Computed values

Crystal	Symmetry	System	Functional	Remark	Result
m-phase HfO2(001) on an amorphous SiO2 layer	-	Hf atom (bonded to 5 O at 1.89 to 2.25 Å and 1 H at 2.01 Å; bonded to the added H; 1.2 Å into the monoclinic HfO2 from the interface) at interstitial H (charge -1; 0.4 Å into the monoclinic HfO2 from the interface) in a stack	r2SCAN ΔSCF on HSE06 geometries	atoms' shifts narrowly missed their lab check; one small model of the interface; the frozen core made Hf's shifts 21% too large in test molecules	core-level Hf 4f binding-energy shift (relative to the mean line inside the monoclinic HfO2 without the defect) -0.59 eV
a-InGaZnO (In:Ga:Zn = 5:1:3)	-	O atom (neighbours Zn at 1.88 Å (which has 3 O), Zn at 2.05 Å (5 O), In at 2.07 Å (4 O); H at 2.26 Å; 2.26 Å from the defect) at an O vacancy with one H 3.8 Å away (charge -1; as H on metal; the missing O was bonded to 1 Ga and 2 Zn; the metals nearest to the vacant site are In at 1.6 Å, In at 1.8 Å, Zn at 1.9 Å, Zn at 3.5 Å and In at 3.6 Å)	r2SCAN ΔSCF	not checked against measurements; a learned potential made the glass; it may ionize in a larger cell; metals trap two of the electrons, and in HSE06 such forms are almost never as stable as charge +1; without the cell's charged background, about 0.2 eV higher per unit of positive charge	core-level O 1s binding-energy shift (relative to its element's mean in the defect-free film) -1.43 eV
InGaZnO4 (amorphous)	-	O atom (bonded to 2 In and 1 Ga; 2.98 Å from the defect) at an O vacancy with one H 2.6 Å away (charge -1; as H on metal; the missing O was bonded to 1 In, 1 Ga and 1 Zn; the metals nearest to the vacant site are In at 1.5 Å, Ga at 1.6 Å, Ga at 2.6 Å, Ga at 3.5 Å and Ga at 3.6 Å)	r²SCAN	such values missed their lab check; a learned potential made the glass; the structure isn't a minimum in HSE06; metals trap two of the electrons, and in HSE06 such forms are almost never as stable as charge +1	quadrupole coupling C_Q of ¹⁷O 5.67 MHz; field-gradient asymmetry η 0.43
β-phase Si3N4(10-10) with surface group densities of 4.5 nm⁻² (NH2) and 4.5 nm⁻² (NH)	-	reaction N-H* + HfCl4 → N-HfCl3* + HCl (first ligand exchange), 1.32 nm² surface cell	ωB97M-V//r2SCAN+rVV10	r2SCAN+rVV10 missed its lab check on barriers	activation barrier (largest rise from a minimum to a saddle) 0.62 eV; reverse barrier (largest rise from a minimum to a saddle) 0.36 eV
O_N defect near the interface of Si3N4 with the polar faces of Al0.25Ga0.75N	-	cation-polar (0001) Al0.25Ga0.75N/Si3N4 interface #1, site 4.1 Å into Al0.25Ga0.75N	HISS	one site in one model; shallow levels aren't counted	stable charge with the Fermi level at the VBM of Al0.25Ga0.75N 1 e; stable charge with the Fermi level at the CBM of Al0.25Ga0.75N -1 e
indium gallium oxide (amorphous, 1 In per 5 Ga)	-	Ga atom (bonded to 4 O; 2.89 Å from the defect) at an O vacancy holding one H (charge -1; as H on metal; the missing O was bonded to 1 In and 2 Ga; nearest metals Ga at 1.6 Å, In at 1.7 Å, Ga at 2.2 Å, Ga at 3.3 Å and In at 3.4 Å)	r²SCAN	such values missed their lab check; a learned potential made the glass; metals trap two of the electrons, and in HSE06 such forms are almost never as stable as charge +1; includes a lasting rearrangement of the glass	quadrupole coupling C_Q of ⁷¹Ga 7.1 MHz; field-gradient asymmetry η 0.84
Ti grain-boundary diffusion in the Σ = 11 (113)[1-10] symmetric tilt GB of FCC Rh	-	-	r²SCAN	this method missed its lab check	energy of the substitutional Ti above the most stable state of Ti there 0.00 eV; energy of the pair of substitutional Ti and a vacancy on Rh sites above the most stable state of Ti there 1.44 eV
monoclinic ZrO2	P21/c	F on O's site, threefold O site, charge +1	HSE06 (partly with r2SCAN force constants) + T-matrix	not checked against measurements; the defect's scattering is probably a little low; a charged defect's resonance can depend on the cell's size; the host's anharmonic force constants fit less well than usual	lowest resonant phonon-scattering frequency (sharp or broad, from the scattering phase shifts) 9.8 THz
the gas-phase ligand exchange Mo(CH2CHCH2)Cp(CO)2 + SiH2Cl2 → MoHCp(CO)2 + SiHCl2CH2CHCH2	-	-	transition-state theory with Eckart tunneling on ωB97M-V//ωB97X-D3(BJ)	not checked against measurements; part of the path wasn't followed, so the barrier may be higher	log10 of the rate constant in cm³ molecule⁻¹ s⁻¹ (100 °C, high-pressure limit) -35.1; log10 of the rate constant in cm³ molecule⁻¹ s⁻¹ (200 °C, high-pressure limit) -31.0; log10 of the rate constant in cm³ molecule⁻¹ s⁻¹ (300 °C, high-pressure limit) -28.3; log10 of the rate constant in cm³ molecule⁻¹ s⁻¹ (400 °C, high-pressure limit) -26.4
Pca2_1 ZrO2 (001) slab in vacuum (6 cation layers)	-	c-axis polarization, (1×2) surface cell, passivated with 2 OH⁻ at the positive polar face and 2 H⁺ at the negative polar face, 1 Ta on Zr sites plus 1 N on O sites in a 53 Å² cell, dopants in the top cation layer at the positive polar face	r2SCAN+rVV10	not checked against measurements; includes a lasting rearrangement of the host; sensitive to the arrangement of H; the k-mesh can miss a band edge	ionisation energy (polarization's positive face) 6.68 eV; ionisation energy (polarization's negative face) 5.89 eV; electron affinity (polarization's positive face) 3.02 eV; electron affinity (polarization's negative face) 2.23 eV; theoretical band gap (counting any surface states) 3.66 eV
reaction Cu(P(CH3)3)(Cp)* → Cu(P(CH3)3)* + (Cp)* on Al-terminated θ-CuAl2(001) precovered with 15.9 Al per nm²	-	surface cell area 1.83 nm²	RPBE//rev-vdW-DF2	the saddle has no imaginary mode on a rigid slab; the saddle is mainly another motion than the bond's breaking	energy of the transition state relative to the gas-phase reactant -0.41 eV; energy of the transition state less that on the clean surface, both relative to the gas 0.05 eV
near-interface O vacancy complexed with 2 H atoms at Al2O3/GaN(0001)	-	1.1 Å into amorphous Al2O3 from interface 1 (Ga face, (0001), of GaN)	HISS	one site in one model; includes a wider rearrangement of the stack; a lower structure may be missing; the passivant doesn't stay bonded at the defect; not checked against measurements	binding energy (positive if bound) relative to 2 free H atoms (Fermi level at the VBM of GaN) 7.43 eV